zinc-blende BePo (space group F-43m), (110) surface, 10.3 Å film; hybrid DFT (HSE06); mean nearest-neighbour distance 2.489 Å; slab thickness between the outermost nuclei 8.597 Å; closest atom–atom distance 2.453 Å
orthorhombic TaNiP (100) surface (space group Pnma), 12.1 Å film; hybrid DFT (HSE06) (remark: doubtful: it includes the strain energy of another functional's geometry); E_surf 2.72 J m-2
Co3Si2Ge (space group P-3m1); hybrid DFT (HSE06) (remark: doubtful: it includes the strain energy of another functional's geometry); energy of mixing ΔE_mix (reference states: CoSi and CoGe, both in space group Pm-3m) 27.91 meV atom⁻¹
tetragonal Pt3PdNi4 (110) surface (space group P4mm), 9.5 Å film; hybrid DFT (HSE06) (remark: doubtful: the cells may be in different spin or electronic states, so their differences needn't come from the stated change); DOS within ~0.2 eV of EF 0.299 states/eV per atom; degree of spin polarisation around EF -16.21 %; maximum atom-resolved spin moment 1.393 μ_B
monoclinic MnPtS4 (space group P2/m); hybrid DFT (HSE06); magnetization M 0.50 Bohr magnetons per atom
tetragonal CaAu6Ge2 (space group P4/mmm), palladium on the gold site (Pd(Au)) (12-fold site), 1 in 24; hybrid DFT (HSE06) (remark: doubtful); energy of substitution -0.38 eV
Hf2PdNi3Al2 (space group P3m1), (11-20) surface, 10.2 Å film; DFT (r2SCAN); electron work function 4.44 eV
rhombohedral Ti3Ru4Zn (11-20) surface (space group R-3m), 10.7 Å film; hybrid DFT (HSE06) (remark: doubtful: it includes the strain energy of another functional's geometry); E_surf 2.58 J m-2